{"formula": "Sr3Sc2O6", "sg": "I4/mmm", "case": "temperature: 300", "xc": "self-consistent phonons (a learned potential corrected by PBEsol, on DFT's structure as the potential relaxed it when warm)", "lowest static phonon frequency in the superlattice at 300 K (SCPH, PBEsol-corrected potential) [1/cm]": -20, "static frequency of the softest cell-doubling phonon at 300 K (SCPH, PBEsol-corrected potential) [1/cm]": -20, "static frequency of the lowest zone-centre optic mode at 300 K from SCPH using a potential corrected to PBEsol [1/cm]": 75, "300 K anharmonicity metric σ including thermal and zero-point fluctuations (SCPH, machine-learned force field corrected to PBEsol)": 0.258, "SCPH volume V at T = 300 K using an interatomic potential corrected to PBEsol [Å^3/atom]": 14.95, "temperature above which SCPH gives no imaginary phonon modes (PBEsol-corrected potential) [K]": 370}